{"compound": "CaRu2As2", "space_group": "I4/mmm", "method": "HSE12", "calculated bandgap energy [eV]": 0.00}
{"compound": "InGa₂Al₃P₆", "space_group": "No. 5", "method": "LDA", "calculated bandgap energy [eV]": 1.52}
{"compound": "RhNbO₄(001)", "space_group": "No. 13", "system": "12.8 Å film", "method": "HSE06", "calculated bandgap energy [eV]": 1.84}
{"compound": "La₂Ag₂SiSn(112̄0)", "space_group": "No. 156", "system": "9.3 Å film", "method": "HSE06", "calculated bandgap energy [eV]": 0.00}
{"compound": "Y₂SnC(112̄0)", "space_group": "No. 194", "system": "5.4 Å film", "method": "HSE06", "calculated bandgap energy [eV]": 0.00}
{"compound": "InSn₃Se₄(110)", "space_group": "No. 123", "system": "14.8 Å film", "method": "PBEsol", "calculated bandgap energy [eV]": 0.00}
{"compound": "Sc₃SnO(100)", "space_group": "No. 127", "system": "12.3 Å film", "method": "r2SCAN", "calculated bandgap energy [eV]": 0.00}
{"compound": "AlGeP", "space_group": "No. 156", "method": "LDA", "calculated bandgap energy [eV]": 0.72}
{"compound": "IrB₂ (iridium diboride)", "space_group": "No. 59", "method": "HSE03", "calculated bandgap energy [eV]": 0.00}
{"compound": "Ga₂GeS", "space_group": "No. 122", "method": "SOGGA11-X", "calculated bandgap energy [eV]": 2.92}
{"compound": "InGaAsSb(010)", "space_group": "No. 8", "system": "8.6 Å film", "method": "PBEsol", "calculated bandgap energy [eV]": 0.87}
{"compound": "Y₄AuCu₂Zn(101̄0)", "space_group": "No. 166", "system": "5.7 Å film", "method": "PBEsol", "calculated bandgap energy [eV]": 0.00}